First-principles data

| compound | space group | functional | formation energy [eV/atom] |
|---|---|---|---|
| InAlO3 | R3c | PBE | -2.2 |
| Ba3Ni2O4(PO4)2 | C2/m | r2SCAN+U | -2.4 |
| WI3 | P63/mcm | r2SCAN+U+rVV10 | -0.2 |
| CsLiMg2Bi2 | P4/nmm | HSEsol | -0.6 |
| Y8Si3I8 | R-3m | PBE | -1.1 |
| MnFeCoSi | F-43m | r2SCAN+rVV10 | -0.3 |
| Rb2KScF6 | R3 | r²SCAN | -3.5 |
| TlSbP2Se6 | R3 | vdW-DF-cx | -0.1 |